Calculated properties

With r²SCAN, we obtain for MnZn6Ga (Amm2) an average QTAIM atomic volume of Mn of 13.0 Å3, an average QTAIM atomic volume of Zn of 14.4 Å3 and an average QTAIM atomic volume of Ga of 16.4 Å3.
Calculations on KTiS2 (R-3m) with r²SCAN yield a spectral width of the indefinite-permittivity range of 0.44 eV and a mean imaginary dielectric constant ε₂ due to interband transitions at wavelengths of 800 to 2500 nm of 4.9.
Calculations on SrICl (P21/m) with r2SCAN+rVV10 yield a ΔE_f of -2.41 eV per atom.
With r²SCAN, we obtain for Sc3NiZn2 (Cmmm) a modulus of elasticity in shear of 45.8 GPa, a modulus of elasticity of 118 GPa, a Poisson's ratio ν of 0.29, a crystal density of 5.14 g cm⁻³, a B of 91.4 GPa and a Ranganathan–Ostoja-Starzewski anisotropy index of 0.87.
Calculations on Nb2Rh4Zn3 (C2/m) with r²SCAN yield an unscreened intraband plasma energy of 3.71 eV, a minimum unscreened plasma energy over polarizations of 2.65 eV, a lowest plasmon frequency of 13.97 eV, a solar absorptance of an opaque sample of 42 %, a visible light transmittance of a 10 nm film of 16 % and a spectral width of the indefinite-permittivity range of 0.00 eV.
With r²SCAN, we obtain for Fe2Co2Pt3 (Cmmm) a shortest Co–Co bond length of 2.32 Å, a nearest-neighbour bond length d(Fe–Co) of 2.48 Å, a nearest-neighbour bond length d(Co–Pt) of 2.63 Å and a shortest Pt–Pt bond length of 2.67 Å.
Calculations on Ni4SbAs (Imma) with r²SCAN yield a calculated E_g^SOC of 0.00 eV.
Calculations on C8H24Ge4MnN2S10 (I-4) with r2SCAN+rVV10 yield an electric field gradient (EFG) V_zz at manganese nuclei of 2.83 ×10²¹ V/m², a Mn quadrupolar asymmetry parameter η_Q of 0.00, a Mn quadrupolar coupling magnitude of 22.6 MHz, a maximum manganese nuclear quadrupole resonance (NQR) frequency of 6.77 MHz, an electric field gradient (EFG) V_zz at germanium nuclei of -5.49 ×10²¹ V/m² and a Ge quadrupolar asymmetry parameter η_Q of 0.25.